Ti on Hf's site next to interstitial Li in monoclinic HfO2 (P21/c) (in its lowest form at each charge) was studied in HSE06 (remark: not checked against measurements), where its minimum principal component of the elastic dipole tensor, charge state +1, Fermi level at the valence band maximum (positive for expansion) equals -10.6 eV, its middle of the three eigenvalues of the elastic dipole P, charge state q = +1, Fermi level pinned at the VBM, P > 0 for expansion equals 1.1 eV and its largest principal value of the elastic dipole tensor in charge state +1 with the Fermi level at the VBM (positive for lattice expansion) equals 1.3 eV. Be on Al's site next to O on As's site in zinc-blende AlAs (F-43m) (in its lowest form at each charge) was studied in r²SCAN (remark: not checked against measurements), where its lowest principal value of the force dipole tensor at defect charge q = 0 (positive when it dilates the crystal) equals -18.8 eV, its middle principal value of the elastic dipole tensor Pij at q = 0 (positive = expands the crystal) equals -18.8 eV and its largest principal value of the elastic dipole tensor in charge state 0 (positive for lattice expansion) equals -4.4 eV. V_O-Hf_Al in rhombohedral perovskite LaAlO3 (minimum-energy configuration at every charge state) was studied in r²SCAN (remark: rough, as the host's stress is far from linear; not checked against measurements), where its minimum principal component of the elastic dipole tensor, charge state +1, Fermi level at the valence band maximum (positive for expansion) equals 12.3 eV, its middle of the three eigenvalues of the elastic dipole P, charge state q = +1, Fermi level pinned at the VBM, P > 0 for expansion equals 16.5 eV and its largest principal value of the elastic dipole tensor in charge state +1 with the Fermi level at the VBM (positive for lattice expansion) equals 16.9 eV. Sn on Ga's site next to interstitial N in wurtzite GaN (P63mc) (in its lowest form at each charge) was studied in DD-r2SCAN (remark: the pair may not be bound; not checked against measurements), where its minimum principal component of the elastic dipole tensor, charge state +1, Fermi level at the valence band maximum (positive for expansion) equals 17.3 eV, its middle of the three eigenvalues of the elastic dipole P, charge state q = +1, Fermi level pinned at the VBM, P > 0 for expansion equals 21.7 eV and its largest principal value of the elastic dipole tensor in charge state +1 with the Fermi level at the VBM (positive for lattice expansion) equals 33.4 eV. Within HSE06, Li_i-Zn_Ga in β-Ga2O3 (No. 12) (minimum-energy configuration at every charge state) (remark: the supercell may bias an open shell's anisotropy; not checked against measurements) is found to have a minimum principal component of the elastic dipole tensor, charge state +2, Fermi level at the valence band maximum (positive for expansion) of 9.1 eV, a middle of the three eigenvalues of the elastic dipole P, charge state q = +2, Fermi level pinned at the VBM, P > 0 for expansion of 9.2 eV and a largest principal value of the elastic dipole tensor in charge state +2 with the Fermi level at the VBM (positive for lattice expansion) of 21.5 eV. Within r²SCAN, the Si_i defect in θ-Al2O3 (No. 12) (in the lowest-energy configuration along its migration path) (remark: not checked against measurements) is found to have a lowest principal value of the force dipole tensor at defect charge q = 0 (positive when it dilates the crystal) of 7.0 eV, a middle principal value of the elastic dipole tensor Pij at q = 0 (positive = expands the crystal) of 23.2 eV and a largest principal value of the elastic dipole tensor in charge state 0 (positive for lattice expansion) of 47.2 eV. Si on C's site next to a vacancy of C in 4H-SiC (P63mc) (in its lowest form at each charge) was studied in r²SCAN (remark: not checked against measurements), where its lowest principal value of the force dipole tensor at defect charge q = 0 (positive when it dilates the crystal) equals 8.9 eV, its middle principal value of the elastic dipole tensor Pij at q = 0 (positive = expands the crystal) equals 9.7 eV and its largest principal value of the elastic dipole tensor in charge state 0 (positive for lattice expansion) equals 36.6 eV. The Te_As defect in CuAu-type In0.5Ga0.5As (ordered phase of the alloy, minimum-energy defect configuration at each q) was studied in DD-r2SCAN (remark: not checked against measurements), where its minimum principal component of the elastic dipole tensor, charge state +1, Fermi level at the valence band maximum (positive for expansion) equals 4.3 eV, its middle of the three eigenvalues of the elastic dipole P, charge state q = +1, Fermi level pinned at the VBM, P > 0 for expansion equals 6.2 eV and its largest principal value of the elastic dipole tensor in charge state +1 with the Fermi level at the VBM (positive for lattice expansion) equals 7.9 eV. Within HSE06, Bi_Si-Au_Si in Si (minimum-energy configuration at every charge state) is found to have a minimum principal component of the elastic dipole tensor, charge state -1, Fermi level at the valence band maximum (positive for expansion) of 6.3 eV, a middle of the three eigenvalues of the elastic dipole P, charge state q = -1, Fermi level pinned at the VBM, P > 0 for expansion of 12.6 eV and a largest principal value of the elastic dipole tensor in charge state -1 with the Fermi level at the VBM (positive for lattice expansion) of 15.3 eV. P_Si-La_Hf in hafnon (HfSiO4) (minimum-energy configuration at every charge state) was studied in HSEsol (remark: not checked against measurements), where its minimum principal component of the elastic dipole tensor, charge state -2, Fermi level at the valence band maximum (positive for expansion) equals 29.2 eV, its middle of the three eigenvalues of the elastic dipole P, charge state q = -2, Fermi level pinned at the VBM, P > 0 for expansion equals 33.1 eV and its largest principal value of the elastic dipole tensor in charge state -2 with the Fermi level at the VBM (positive for lattice expansion) equals 41.2 eV. Within r²SCAN, Sr_Hf-La_Zr in ordered Hf0.5Zr0.5O2 (No. 7) (ordered phase of the alloy, minimum-energy defect configuration at each q) (remark: not checked against measurements) is found to have a minimum principal component of the elastic dipole tensor, charge state -1, Fermi level at the valence band maximum (positive for expansion) of 27.5 eV, a middle of the three eigenvalues of the elastic dipole P, charge state q = -1, Fermi level pinned at the VBM, P > 0 for expansion of 40.7 eV and a largest principal value of the elastic dipole tensor in charge state -1 with the Fermi level at the VBM (positive for lattice expansion) of 48.9 eV. Within PBEsol, the N_i defect in InP (in the lowest-energy configuration along its migration path) (remark: a rival form or path lies close; the same calculation in r2SCAN missed its lab check) is found to have a minimum principal component of the elastic dipole tensor, charge state +1, Fermi level at the valence band maximum (positive for expansion) of 2.1 eV, a middle of the three eigenvalues of the elastic dipole P, charge state q = +1, Fermi level pinned at the VBM, P > 0 for expansion of 7.1 eV and a largest principal value of the elastic dipole tensor in charge state +1 with the Fermi level at the VBM (positive for lattice expansion) of 9.4 eV. The Pd_i defect in tetragonal rutile SnO2 (in the lowest-energy configuration along its migration path) was studied in HSE06 (remark: not checked against measurements), where its minimum principal component of the elastic dipole tensor, charge state +2, Fermi level at the valence band maximum (positive for expansion) equals 7.8 eV, its middle of the three eigenvalues of the elastic dipole P, charge state q = +2, Fermi level pinned at the VBM, P > 0 for expansion equals 16.5 eV and its largest principal value of the elastic dipole tensor in charge state +2 with the Fermi level at the VBM (positive for lattice expansion) equals 23.3 eV. Ti_Mg-Na_Mg in MgO (minimum-energy configuration at every charge state) was studied in HSE06 (remark: the supercell may bias an open shell's anisotropy; not checked against measurements), where its lowest principal value of the force dipole tensor at defect charge q = 0 (positive when it dilates the crystal) equals 5.1 eV, its middle principal value of the elastic dipole tensor Pij at q = 0 (positive = expands the crystal) equals 6.4 eV and its largest principal value of the elastic dipole tensor in charge state 0 (positive for lattice expansion) equals 7.2 eV. Zn_In-Ti_In in bixbyite In2O3 (minimum-energy configuration at every charge state) was studied in DD-r2SCAN (remark: not checked against measurements), where its lowest principal value of the force dipole tensor at defect charge q = 0 (positive when it dilates the crystal) equals -15.0 eV, its middle principal value of the elastic dipole tensor Pij at q = 0 (positive = expands the crystal) equals -10.0 eV and its largest principal value of the elastic dipole tensor in charge state 0 (positive for lattice expansion) equals -9.6 eV. Ta on Zr's site next to interstitial H in monoclinic ZrO2 (P21/c) (in its lowest form at each charge) was studied in DD-r2SCAN (remark: the supercell may bias an open shell's anisotropy; not checked against measurements), where its minimum principal component of the elastic dipole tensor, charge state -1, Fermi level at the valence band maximum (positive for expansion) equals -4.7 eV, its middle of the three eigenvalues of the elastic dipole P, charge state q = -1, Fermi level pinned at the VBM, P > 0 for expansion equals 0.9 eV and its largest principal value of the elastic dipole tensor in charge state -1 with the Fermi level at the VBM (positive for lattice expansion) equals 4.9 eV. V_O-Ge_Y in C-type Y2O3 (minimum-energy configuration at every charge state) was studied in HSE06 (remark: not checked against measurements), where its minimum principal component of the elastic dipole tensor, charge state -1, Fermi level at the valence band maximum (positive for expansion) equals -2.1 eV, its middle of the three eigenvalues of the elastic dipole P, charge state q = -1, Fermi level pinned at the VBM, P > 0 for expansion equals -0.1 eV and its largest principal value of the elastic dipole tensor in charge state -1 with the Fermi level at the VBM (positive for lattice expansion) equals 9.5 eV. Zr_Al-Sc_Al in AlN (minimum-energy configuration at every charge state) was studied in DD-r2SCAN (remark: not checked against measurements), where its minimum principal component of the elastic dipole tensor, charge state +1, Fermi level at the valence band maximum (positive for expansion) equals 18.9 eV, its middle of the three eigenvalues of the elastic dipole P, charge state q = +1, Fermi level pinned at the VBM, P > 0 for expansion equals 21.9 eV and its largest principal value of the elastic dipole tensor in charge state +1 with the Fermi level at the VBM (positive for lattice expansion) equals 22.8 eV. Within r²SCAN, Na_i-Ga_Si in α-quartz SiO2 (No. 154) (minimum-energy configuration at every charge state) (remark: the supercell may bias an open shell's anisotropy; not checked against measurements) is found to have a minimum principal component of the elastic dipole tensor, charge state +1, Fermi level at the valence band maximum (positive for expansion) of -1.2 eV, a middle of the three eigenvalues of the elastic dipole P, charge state q = +1, Fermi level pinned at the VBM, P > 0 for expansion of 5.2 eV and a largest principal value of the elastic dipole tensor in charge state +1 with the Fermi level at the VBM (positive for lattice expansion) of 11.2 eV. Within HSE06, V_O-S_O in tetragonal GeO2 (in the lowest-energy configuration along its migration path) (remark: a rival form or path lies close; not checked against measurements) is found to have a minimum principal component of the elastic dipole tensor, charge state +2, Fermi level at the valence band maximum (positive for expansion) of 18.2 eV, a middle of the three eigenvalues of the elastic dipole P, charge state q = +2, Fermi level pinned at the VBM, P > 0 for expansion of 23.4 eV and a largest principal value of the elastic dipole tensor in charge state +2 with the Fermi level at the VBM (positive for lattice expansion) of 31.0 eV. Within HSE06, Be_B-Be_B in c-BN (minimum-energy configuration at every charge state) (remark: the pair may not be bound; not checked against measurements) is found to have a minimum principal component of the elastic dipole tensor, charge state -2, Fermi level at the valence band maximum (positive for expansion) of 13.4 eV, a middle of the three eigenvalues of the elastic dipole P, charge state q = -2, Fermi level pinned at the VBM, P > 0 for expansion of 14.8 eV and a largest principal value of the elastic dipole tensor in charge state -2 with the Fermi level at the VBM (positive for lattice expansion) of 15.7 eV. V_O-N_O in zircon (ZrSiO4) (minimum-energy configuration at every charge state) was studied in HSE06 (remark: not checked against measurements), where its minimum principal component of the elastic dipole tensor, charge state -1, Fermi level at the valence band maximum (positive for expansion) equals -3.0 eV, its middle of the three eigenvalues of the elastic dipole P, charge state q = -1, Fermi level pinned at the VBM, P > 0 for expansion equals 0.1 eV and its largest principal value of the elastic dipole tensor in charge state -1 with the Fermi level at the VBM (positive for lattice expansion) equals 0.9 eV. Within HSE06, F_i-Y_Ca in CaF2 (No. 225) (minimum-energy configuration at every charge state) (remark: the supercell may bias an open shell's anisotropy; not checked against measurements) is found to have a minimum principal component of the elastic dipole tensor, charge state +1, Fermi level at the valence band maximum (positive for expansion) of 1.9 eV, a middle of the three eigenvalues of the elastic dipole P, charge state q = +1, Fermi level pinned at the VBM, P > 0 for expansion of 4.4 eV and a largest principal value of the elastic dipole tensor in charge state +1 with the Fermi level at the VBM (positive for lattice expansion) of 4.4 eV. V_C-Sn_C in cubic diamond (C) (minimum-energy configuration at every charge state) was studied in DD-r2SCAN, where its lowest principal value of the force dipole tensor at defect charge q = 0 (positive when it dilates the crystal) equals 2.0 eV, its middle principal value of the elastic dipole tensor Pij at q = 0 (positive = expands the crystal) equals 44.6 eV and its largest principal value of the elastic dipole tensor in charge state 0 (positive for lattice expansion) equals 44.6 eV. The Au_i defect in wurtzite BeO (in the lowest-energy configuration along its migration path) was studied in PBEsol (remark: a rival form or path lies close; not checked against measurements), where its minimum principal component of the elastic dipole tensor, charge state +1, Fermi level at the valence band maximum (positive for expansion) equals 26.7 eV, its middle of the three eigenvalues of the elastic dipole P, charge state q = +1, Fermi level pinned at the VBM, P > 0 for expansion equals 35.0 eV and its largest principal value of the elastic dipole tensor in charge state +1 with the Fermi level at the VBM (positive for lattice expansion) equals 40.6 eV. The Mn_i defect in zinc-blende Si0.5Ge0.5 (ordered alloy, at the energy minimum of the migration path) was studied in HSE06 (remark: not checked against measurements), where its lowest principal value of the force dipole tensor at defect charge q = 0 (positive when it dilates the crystal) equals 2.3 eV, its middle principal value of the elastic dipole tensor Pij at q = 0 (positive = expands the crystal) equals 2.3 eV and its largest principal value of the elastic dipole tensor in charge state 0 (positive for lattice expansion) equals 4.7 eV. Zn_Ga-Ga_As in GaAs (minimum-energy configuration at every charge state) was studied in DD-r2SCAN, where its lowest principal value of the force dipole tensor at defect charge q = 0 (positive when it dilates the crystal) equals -1.7 eV, its middle principal value of the elastic dipole tensor Pij at q = 0 (positive = expands the crystal) equals 3.0 eV and its largest principal value of the elastic dipole tensor in charge state 0 (positive for lattice expansion) equals 8.2 eV. Within DD-r2SCAN, H_i-Sr_La in A-type La2O3 (minimum-energy configuration at every charge state) (remark: not checked against measurements) is found to have a lowest principal value of the force dipole tensor at defect charge q = 0 (positive when it dilates the crystal) of 1.3 eV, a middle principal value of the elastic dipole tensor Pij at q = 0 (positive = expands the crystal) of 4.9 eV and a largest principal value of the elastic dipole tensor in charge state 0 (positive for lattice expansion) of 9.0 eV. Vanadium replacing B in cubic BAs (No. 216) (minimum-energy configuration at every charge state) was studied in HSE06 (remark: not checked against measurements), where its minimum principal component of the elastic dipole tensor, charge state -1, Fermi level at the valence band maximum (positive for expansion) equals 10.8 eV, its middle of the three eigenvalues of the elastic dipole P, charge state q = -1, Fermi level pinned at the VBM, P > 0 for expansion equals 10.8 eV and its largest principal value of the elastic dipole tensor in charge state -1 with the Fermi level at the VBM (positive for lattice expansion) equals 11.1 eV. Within HSE06, Zn_Cu-Na_Cu in Cu2O (No. 224) (minimum-energy configuration at every charge state) (remark: not checked against measurements) is found to have a minimum principal component of the elastic dipole tensor, charge state -1, Fermi level at the valence band maximum (positive for expansion) of 4.8 eV, a middle of the three eigenvalues of the elastic dipole P, charge state q = -1, Fermi level pinned at the VBM, P > 0 for expansion of 5.4 eV and a largest principal value of the elastic dipole tensor in charge state -1 with the Fermi level at the VBM (positive for lattice expansion) of 6.6 eV. Within r²SCAN, interstitial C in cubic Sc2O3 (Ia-3) (in the lowest form on its migration path) (remark: a rival form or path lies close; not checked against measurements) is found to have a minimum principal component of the elastic dipole tensor, charge state -2, Fermi level at the valence band maximum (positive for expansion) of 8.3 eV, a middle of the three eigenvalues of the elastic dipole P, charge state q = -2, Fermi level pinned at the VBM, P > 0 for expansion of 9.3 eV and a largest principal value of the elastic dipole tensor in charge state -2 with the Fermi level at the VBM (positive for lattice expansion) of 22.0 eV. Within HSE06, V_Ge-Al_Ge in Ge (minimum-energy configuration at every charge state) is found to have a minimum principal component of the elastic dipole tensor, charge state -3, Fermi level at the valence band maximum (positive for expansion) of -26.2 eV, a middle of the three eigenvalues of the elastic dipole P, charge state q = -3, Fermi level pinned at the VBM, P > 0 for expansion of -4.0 eV and a largest principal value of the elastic dipole tensor in charge state -3 with the Fermi level at the VBM (positive for lattice expansion) of -4.0 eV.